Task: estimate the LDA + Landauer transport result for Mn substituting for Al at the Σ3 (111)[1-10] symmetric tilt grain boundary in CsCl-type RuAl (6.49 solute atoms per nm²) (remark: the same calculation in r2SCAN missed its lab check on pure metals' clean boundaries; the solute hardly binds there; the solute's site lies off the boundary plane; what a magnetic solute adds depends strongly on the functional; may not be converged).
Answer: RA_doped − RA_clean 0.32 fΩ m², specific resistance 1.81 fΩ m², mean electron reflection probability 71.5 % and Landauer G/A 0.3946 ×10¹⁵ S/m²

Task: estimate the r2SCAN + Landauer transport result for the asymmetric 22.6° grain boundary (13 -11 3)/(7 13 -9) (Σ13) in fcc Ir (remark: this method missed its lab check).
Answer: specific resistance 0.553 fΩ m², mean electron reflection probability for incidence from the (13 -11 3) grain 52.7 %, mean electron reflection probability for incidence from the (7 13 -9) grain 51.7 % and Landauer G/A 0.9450 ×10¹⁵ S/m²

Q: What does ωB97M-V//ωB97X-D3(BJ) give for the reaction SnClBr2(g) → SnBr2(g) + Cl(g) (remark: not checked against measurements)?
A: The BDE(0 K) is 1.96 eV.

Task: estimate the r2SCAN with semicore states result for an O atom (bonded to 4 In at 2.14 to 2.28 Å) (the higher in coupling of 2 such) in non-crystalline In2O3 (defect-free, quenched sample 3) (remark: such values missed their lab check; a learned potential made the glass; the sign means little, as η is near 1).
Answer: ¹⁷O quadrupole coupling constant (C_Q) 1.89 MHz

Q: What does LAK on r2SCAN geometries give for an In atom (bonded to 6 O; 3.56 Å from the defect) at an O vacancy holding one H (charge +1; as H on metal; the missing O was bonded to 1 In, 1 Ga and 2 Zn; nearest metals Ga at 2.0 Å, Zn at 2.2 Å, Zn at 2.4 Å, In at 3.0 Å and Ga at 3.1 Å) in non-crystalline InGaZnO4 (remark: such values missed their lab check, which had only other elements; a learned potential made the glass)?
A: The ¹¹⁵In NQCC (C_Q) is -102 MHz.

Q: What does LDA + Landauer transport give for the symmetric tilt grain boundary in hcp Ti with tilt axis [1-100] and grain boundary plane (11-27) (remark: the same calculation in r2SCAN missed its lab check; a lower structure may exist; may depend on the cell's size; its magnetic state is unsure)?
A: The specific resistance is 3.26 fΩ m², the mean electron reflection probability is 69.8 % and the Landauer G/A is 0.2139 ×10¹⁵ S/m².

Task: estimate the ωB97M-V/SMD//B3LYP-D4 with no outer waters result for [Hg(OH)3]⁻(aq) (T-shaped, singlet).
Answer: highest occupied molecular orbital (HOMO) energy -9.075 eV, E(LUMO) (may correspond to a diffuse state) 0.572 eV, gas-to-solution transfer energy (continuum solvent model) -334.2 kJ/mol and dipole moment about the center of mass 11.16 D

Q: What does r2SCAN+rVV10//rev-vdW-DF2 give for CH3C(C)(CH3)NH2 on Rh(111) (remark: the same calculation in rev-vdW-DF2 missed its lab check; the slab's lower magnetic state isn't used)?
A: The formation energy w.r.t. CH4(g) + NH3(g) + H2(g) is 2.34 eV.

Q: What does r2SCAN with a full core hole give for an O atom (neighbours Ga at 1.89 Å (which has 3 O), Zn at 1.98 Å (4 O), Zn at 2.07 Å (4 O), In at 2.27 Å (6 O); 2.43 Å from the defect) at an O vacancy (charge 0; the missing O was bonded to 2 Ga and 1 Zn; nearest metals Ga at 1.4 Å, Ga at 1.4 Å, Zn at 2.1 Å, In at 3.1 Å and Zn at 3.2 Å) in a-In–Ga–Zn–O with cation ratio In:Ga:Zn = 1:1:2 (remark: such values missed their lab check; a learned potential made the glass)?
A: The oxygen K-edge absorption threshold shift ΔE relative to the same atom in the absence of the defect is 0.46 eV and the O K-edge XAS centroid shift vs. the same atom in the defect-free structure is -0.38 eV.

Task: estimate the r2SCAN+rVV10 on rescaled r2SCAN geometries result for interstitial N in Pt [Fm-3m] (under 1 bar each of NH3 and H2, if no compound forms) (remark: the same calculation in r2SCAN missed its lab check on heats of solution; run without spin, though r2SCAN would give the crystal moments).
Answer: common logarithm of the equilibrium N-to-host atom ratio in solid solution at 100 °C -34.0, common logarithm of the equilibrium N-to-host atom ratio in solid solution at 400 °C -18.3 and common logarithm of the equilibrium N-to-host atom ratio in solid solution at 800 °C -10.8

Task: estimate the r2SCAN on HSE06 geometries result for B on Si's site next to In on Si's site in diamond cubic Si [Fd-3m] (charge -1, spin 1/2, about C3v symmetry, nucleus: Si with 4 Si at 2.36 Å, 6.33 Å from the atom with the most spin, mean of 3 alike) (remark: the isotropic part lacks core polarization).
Answer: ²⁹Si Fermi contact term -3.61 MHz and anisotropic ²⁹Si hyperfine constant b (A∥ = a + 2b) -1.45 MHz

Task: estimate the transition-state theory on r2SCAN+rVV10 result for the etch step (*O)Si(CH3)3 + HF(g) → (*O)SiF(CH3)2 + CH4(g) (HF replacing CH3) on α-cristobalite SiO2(101) with 2.4 OSiMe3 and 2.4 OH per nm² (1.63 nm² cell) (remark: this method missed its lab check on barriers).
Answer: log10(rate/s⁻¹) per free site, from the gas at 1 Torr and 25 °C -17.3, log10(rate/s⁻¹) per free site, from the gas at 1 Torr and 250 °C -8.9, log10(rate/s⁻¹) per free site, from the gas at 1 Torr and 600 °C -4.3, log10 of the kinetic constant in s⁻¹ for the adsorbed molecule passing over the barrier at 25 °C -14.0, log10 of the kinetic constant in s⁻¹ for the adsorbed molecule passing over the barrier at 250 °C -2.9 and log10 of the kinetic constant in s⁻¹ for the adsorbed molecule passing over the barrier at 600 °C 3.0

Task: estimate the r2SCAN+rVV10 result for one H2 molecule on free-standing monolayer 1H-WSe2 with two Se vacancies, one in each face and as close as they can be (in its physisorption well) (remark: the molecule can also react with the sheet).
Answer: center-of-mass distance from the midplane of the sheet 3.83 Å, lateral COM distance from the defect centre 0.00 Å, acute angle between the molecule's axis and the sheet's normal 1 degrees, Bader charge q of the molecule -0.01 e, distance between the closest pair of molecule H and sheet W atoms 3.82 Å and distance between the closest pair of molecule H and sheet Se atoms 3.64 Å

Task: estimate the optB86b-vdW on r2SCAN geometries result for vacancy-assisted Ti migration in Zr [P63/mmc] (on Zr's site, paired with a vacancy of Zr) (remark: the same calculation in r2SCAN missed its lab check on differences between solutes).
Answer: diffusion activation energy at the equilibrium vacancy concentration 2.98 eV and activation energy of diffusion at a fixed vacancy concentration 0.81 eV

Q: What does harmonic transition-state theory on RPBE//rev-vdW-DF2 give for the elementary step CH3CH2CH2CH2* + * → CH3CH2CHCH2* + H* on Ru(10-11)?
A: The log10(k_f/s⁻¹) at 200 °C is 11.5, the log10(k_f/s⁻¹) at 300 °C is 11.8, the log10(k_f/s⁻¹) at 400 °C is 12.0 and the lg(k_rev/s⁻¹) at 300 °C, site-normalised, unit coverages is 8.6.

Task: estimate the HSE06 (partly with r2SCAN force constants) + T-matrix and Boltzmann transport result for a H atom occupying a N lattice site (H_N) in w-InN (charge +2, no free-carrier scattering, 1e20 defects/cm³, averaged over directions) (remark: the same calculation in r2SCAN missed its lab check on dopants that give free carriers; the defect's scattering is probably a little low; rough, as an atom is too loosely held to be harmonic).
Answer: lattice thermal conductivity κ_L at 300 K for a boundary mean free path of 20 nm 9.44 W m-1 K-1, lattice thermal conductivity κ_L at 300 K for a boundary mean free path of 100 nm 18.0 W m-1 K-1 and lattice thermal conductivity κ_L at 300 K for a boundary mean free path of 1000 nm 27.0 W m-1 K-1

Task: estimate the rev-vdW-DF2//r2SCAN+rVV10 result for the reaction O-H* + MoOCl4 → O-MoOCl3* + HCl at a full inhibitor layer of aniline (bound by aniline + OH* → C6H6N* + H2O; 4.5 per nm²) on amorphous Al2O3 with 7.2×10¹⁴ OH/cm² (1.11 nm² cell) (remark: not checked against measurements; from a constrained structure, not a true saddle; one patch of a glass that a learned potential made; the slab has a lower form).
Answer: energy of the transition state with respect to the separated reactants 2.77 eV and ΔE_TS, inhibited minus uninhibited surface, each at its best site 3.76 eV

Q: What does scalar-relativistic MP2 give for the isolated neutral Kr–Ta diatomic system (lowest electronic state found, classical scattering by the repulsive part of the potential, by centre-of-mass energy) (remark: not checked against measurements)?
A: The transport cross-section σ_tr at E = 100 eV is 5.08 Å², the transport cross-section σ_tr at E = 300 eV is 3.20 Å² and the transport cross-section σ_tr at E = 1000 eV is 1.78 Å².

Q: What does HSE06 on r2SCAN+rVV10 geometries give for a vacuum-separated HfO2 (001) slab containing 6 cation planes and constructed from the non-centrosymmetric orthorhombic structure (space group Pca2_1) (polar axis c, with 2 NH3 taken up on each face per 26 Å² cell, faces named by its polarization as cut) (remark: not checked against measurements; the film left that phase as it relaxed, and what it became depends on the search; sensitive to the arrangement of H)?
A: The vacuum level on the side the polarization points toward minus that on the opposite side is 0.02 eV.

Q: What does DD-PBE0 on HSE06 geometries give for N on C's site next to a vacancy of Si in 4H-SiC [P63mc] (4H polytype, charge 0, spin 3/2, on the hexagonal site of C and the quasi-cubic site of Si, about Cs symmetry, nucleus: Si with 4 C at 1.84 to 1.89 Å, 1.84 Å from the atom with the most spin, mean of 3 alike) (remark: a state with opposed spins is lower; not HSE06's ground state)?
A: The N↑ − N↓ in the atom's Voronoi cell is 0.011 electrons.

Q: What does transition-state theory on rev-vdW-DF2//r2SCAN+rVV10 give for the reaction SiH(NMe2)3 → SiH(NMe2)2* + NMe2* (SiH(NMe2)3 = tris(dimethylamino)silane) on clean Cu(111) surface (0.88 nm² cell, gas at 10 Pa) (remark: this method missed its lab check on sticking probabilities; with estimated vibrations)?
A: The log10 k_fwd (k_fwd in s⁻¹, adsorbed reactant) at 250 °C is 3.0.

Task: estimate the ωB97X-D3(BJ) result for gaseous BMe3(NCMe)⁺ (doublet, cation of: (acetonitrile)trimethylboron).
Answer: Hirshfeld atomic charge of B 0.19 e, least positive Hirshfeld charge on one methyl ligand 0.01 e, most positive Hirshfeld partial charge among the CH3 ligands 0.26 e, Hirshfeld charge on the acetonitrile ligand 0.52 e, B Hirshfeld spin population 0.15 and Hirshfeld spin population per methyl ligand (minimum value) 0.07

Task: estimate the harmonic transition-state theory on RPBE//rev-vdW-DF2 result for the reaction Ni(CH2CHCH2)2* + H* → Ni(CH2CHCH2)* + CH3CHCH2* on Al/Ni-terminated NiAl(110).
Answer: common logarithm of the rate constant of the forward reaction in s⁻¹ per site, at 200 °C and unit coverages 8.6, common logarithm of the rate constant of the forward reaction in s⁻¹ per site, at 300 °C and unit coverages 9.6, common logarithm of the rate constant of the forward reaction in s⁻¹ per site, at 400 °C and unit coverages 10.4 and lg(k_rev/s⁻¹) at 300 °C, site-normalised, unit coverages 0.1

Q: What does r2SCAN+rVV10 give for wurtzite GaN alloyed with B at 8.33% of the cation sites ((0001) film at -3% biaxial strain, one quasi-random Ga44B4N48 cell)?
A: The V per cation is 20.57 Å3, the c/a is 1.706, the ū (cell-averaged internal parameter) is 0.3697 and the mean biaxial stress (tension positive) is -15.9 GPa.

Q: What does rev-vdW-DF2 give for the reaction Al(acac)(CH3)* → Al(CH3)* + acac* on Mo(321) (acac: acetylacetonate) (remark: this method puts whole depositions too far uphill)?
A: The reaction energy for separately adsorbed reactants and products is -0.25 eV.

Q: What does RPBE give for an W monomer at a step with a close-packed edge row on W(110) (remark: the same calculation in r2SCAN+rVV10 missed its lab check on barriers)?
A: The activation energy for adatom hopping on the upper terrace is 0.938 eV, the activation energy for adatom hopping along the foot of the step is 0.849 eV, the step-descent barrier by hopping, from the upper step edge is 2.089 eV, the E_ES (hopping), descent saddle relative to terrace saddle is 1.603 eV, the step-descent barrier by exchange, from the upper step edge is 1.249 eV and the ES barrier for descent by exchange, E_saddle(step) − E_saddle(terrace) is 0.763 eV.

Task: estimate the r2SCAN result for an In atom (bonded to 5 O at 2.11 to 2.22 Å) in In-Zn-O in the amorphous phase (In:Zn at. ratio 1:3) (defect-free, quenched sample 1) (remark: such values missed their lab check, which had only other elements; a learned potential made the glass).
Answer: ¹¹⁵In NQCC (C_Q) 232 MHz and quadrupole asymmetry parameter η 0.68

Q: What does ωB97M-V//ωB97X-D3(BJ) give for gaseous Hf(NMe2)2 (name: bis(dimethylamido)hafnium) (remark: not checked against measurements)?
A: The IE_v is 6.07 eV and the adiabatic ionisation energy is 5.87 eV.

Q: What does ωB97M-V//ωB97X-D3(BJ) give for the reaction of BCl3 with H2O2 to form BCl2OOH and HCl in the gas phase?
A: The Eckart tunneling coefficient of the highest-lying transition state at 100 °C is 2.6, the Eckart tunneling coefficient of the highest-lying transition state at 200 °C is 1.8, the Eckart tunneling coefficient of the highest-lying transition state at 300 °C is 1.5 and the Eckart tunneling coefficient of the highest-lying transition state at 400 °C is 1.3.

Q: What does r2SCAN+rVV10 give for SiH2Cl2 adsorbed on β-Si3N4(0001) with 6.0 NH2 and 6.0 NH per nm² (coverage 0.67 per nm², intact)?
A: The surface distortion energy is 0.05 eV, the deformation energy of the adsorbate is 0.05 eV, the interaction energy of the deformed adsorbate and surface is -0.67 eV, the E_c^nl contribution to E_ads is -0.31 eV, the adsorption-induced change in zero-point energy is 0.04 eV and the highest harmonic vibrational frequency of the adsorbate is 2387 1/cm.

Task: estimate the r2SCAN result for an O atom (bonded to 2 In and 1 Ga; 3.29 Å from the defect) at an O vacancy holding one H (charge -1; as H on metal; the missing O was bonded to 3 In and 1 Ga; nearest metals In at 1.8 Å, In at 2.4 Å, Ga at 2.6 Å, In at 3.5 Å and In at 3.6 Å) in a-In–Ga–Zn–O with cation ratio In:Ga:Zn = 2:1:1 (remark: such values missed their lab check; a learned potential made the glass; it may ionize in a larger cell; metals trap two of the electrons, and in HSE06 such forms are almost never as stable as charge +1; includes a lasting rearrangement of the glass).
Answer: ¹⁷O quadrupole coupling constant (C_Q) 4.51 MHz and quadrupole asymmetry parameter η 0.35

Q: What does r2SCAN-D4/SMD//B3LYP-D4 give for the aqueous cleavage of the Ge-H bond of GeH(GeH3)2-H (a cluster model of germanium) by water (no further explicit waters, etchant at 1 mol/L, direct path with no adduct) (remark: this method missed its lab check; ωB97M-V's barriers for Ge and SiGe are far above those from measured etch rates)?
A: The activation free energy at 25 °C (largest rise from the reactants or any earlier minimum) is 201.3 kJ/mol and the log10 of the Eyring rate constant per bond (s⁻¹) in pure water at 25 °C is -22.5.